First-principles data

Compound & Space group & Case & Theory & Remark & Result \\
\hline
Sb$_8$Se$_6$Te$_5$S & - & two-dimensional structure, in-plane ε$_{xx}$ = ε$_{yy}$ = +2% & PET-MAD-S 1.6 (machine-learned potential) & - & energy relative to the unstrained cell 2.741 meV/atom; mean in-plane stress, positive in tension 0.905 N/m \\
CsAgO & I4/mmm, #139 & -0.75% [100] uniaxial strain & PBEsol & - & energy relative to the unstrained cell 0.184 meV/atom; uniaxial stress, positive in tension -0.234 GPa \\
La$_2$InAl$_2$Sb & Imm2, #44 & (001)-plane biaxial strain: -2% & PBE & - & energy relative to the unstrained cell 6.626 meV/atom; mean in-plane stress, positive in tension -1.908 GPa \\
In$_2$Ga$_2$Sb$_3$P & R3m, #160 & +4.5% [11$\bar{2}$0] uniaxial strain & PBE & doubtful & energy relative to the unstrained cell 9.115 meV/atom \\
Rb$_4$KNaAu$_2$O$_2$ & P4/mmm, #123 & -4.5% biaxial strain in (001), no Poisson relaxation & PBEsol+D3 & - & energy relative to the unstrained cell 24.18 meV/atom; mean in-plane stress, positive in tension -3.392 GPa \\
Sr$_2$HfTiO$_6$ & Amm2, #38 & under +3% shear between [001] and [100] & SevenNet-0 (machine-learned potential) & - & energy relative to the unstrained cell 2.774 meV/atom; shear stress 2.216 GPa \\
Sn$_2$Si$_3$Ge$_5$ & Imm2, #44 & (001)-plane biaxial strain: +1% & PBE & - & energy relative to the unstrained cell 1.571 meV/atom; mean in-plane stress, positive in tension 1.087 GPa \\
HfZr$_3$C$_4$ & C2/m, #12 & (010)-plane biaxial strain: -1.5% & SevenNet-l3i5 (machine-learned potential) & - & energy relative to the unstrained cell 8.986 meV/atom; mean in-plane stress, positive in tension -7.538 GPa \\
scandium aluminate & R3c, #161 & +1.6% biaxial strain in (0001), no Poisson relaxation & PET-MAD-S 1.6 (machine-learned potential) & - & energy relative to the unstrained cell 8.393 meV/atom; mean in-plane stress, positive in tension 8.367 GPa \\
Fe$_2$InO$_4$ & R$\bar{3}$m, #166 & +3% biaxial strain in (0001), no Poisson relaxation & PET-OMat-S (machine-learned potential) & - & energy relative to the unstrained cell 22.68 meV/atom; mean in-plane stress, positive in tension 9.063 GPa \\
Pb$_3$Si$_5$ & Pmm2, #25 & -0.5% [100] uniaxial strain & MACE-MPA-0 (machine-learned potential) & - & energy relative to the unstrained cell 0.085 meV/atom; uniaxial stress, positive in tension -0.205 GPa \\
Nb$_3$N$_5$ & Cmcm, #63 & +3.6% [100] uniaxial strain & CHGNet 0.3.0 (machine-learned potential) & - & energy relative to the unstrained cell 8.520 meV/atom; uniaxial stress, positive in tension 4.879 GPa \\
polar orthorhombic zirconium dioxide & - & (001)-plane biaxial strain: -1% & rigid-ion Morse (force field) & - & energy relative to the unstrained cell 4.517 meV/atom; mean in-plane stress, positive in tension -6.437 GPa \\
La2Zr2O7 & Fd-3m & -1% uniaxial strain along [111] & PBEsol & - & energy relative to the unstrained cell 1.125 meV/atom; uniaxial stress, positive in tension -2.379 GPa \\
YSc$_6$N$_7$ & C2/m, #12 & (010)-plane biaxial strain: -2% & TPSS & - & energy relative to the unstrained cell 15.32 meV/atom; mean in-plane stress, positive in tension -9.741 GPa \\
Hf$_2$ZrS$_6$ & P$\bar{3}$m1, #164 & +1.5% [1$\bar{1}$00] uniaxial strain & SevenNet-0+D3(BJ) (machine-learned potential) & - & energy relative to the unstrained cell 1.676 meV/atom; uniaxial stress, positive in tension 1.669 GPa \\